Calculated properties

Crystal & Symmetry & Case & Method & Remark & Voronoi spin population of the atom [electrons] \\
\hline
A-type La2O3 & - & point defect Sb_La, charge -1, spin 1/2, about Cs symmetry, nucleus: La with 7 O at 2.33 to 2.79 Å, 3.93 Å from the atom with the most spin & DD-PBE0 on HSE06 geometries & this charge is never the stable one & 0.004 \\
diamond cubic Si & Fd-3m & Au on Si's site next to In on Si's site, charge +1, spin 1/2, about Cs symmetry, nucleus: Si with 3 Si at 2.34 to 2.35 Å and 1 Au at 2.40 Å, with the most spin & r²SCAN on HSE06 geometries & - & 0.186 \\